First-principles data

At the r²SCAN level, the (010) surface of GaAlAsP in Cm (17.7 Å film) shows a surface formation energy of 0.88 J/m². According to GGA-PBE, the (010) surface of NbW2 intermetallic in No. 69 (t_film = 6.8 Å) has a surface formation energy of 3.04 J/m².